monoclinic ZnCoSe2O6 (P21, monoclinic) / r2SCAN+U / formation energy per atom -1.16 eV per atom